DFT results

Ca3MgFe2O9 (P-3m1) by PET-OMat-S (machine-learned potential) (remark: without LO-TO splitting) -> top zone-centre optical mode 663 1/cm
MgTi3Ru4 (R-3m) by r²SCAN -> lattice parameter a 4.349 Å, lattice parameter c 21.12 Å, mass density 8.240 g cm⁻³, mean nearest-neighbor separation 2.612 Å, minimum first-shell distance around Ru 2.561 Å, longest Ru bond length in the first coordination shell 3.048 Å
InPd6Te (P4/mmm) by r2SCAN+SOC -> density of electronic states g(E) within roughly 0.2 eV on either side of the Fermi level 0.460 states/eV per atom
In2Al2NAs3 (Cmmm) by HSE -> calculated Eg 0.00 eV
TiFe3Al2 (P4/mmm) by r²SCAN -> magnetic moment 0.37 μB/atom
BeHgZn3Se5 (C222), C2 order with 40% unlike pairs by HSE -> mass density 5.799 g cm⁻³, mean nearest-neighbor separation 2.430 Å, lattice parameter a 5.649 Å, cell parameter along the b axis 28.75 Å, lattice parameter c 5.647 Å
OsReO6, 2D sheet, +3.2% biaxial strain in its plane by r²SCAN -> calculated Eg 0.00 eV
CdAg3 (P63/mmc) by r²SCAN -> calculated Eg 0.00 eV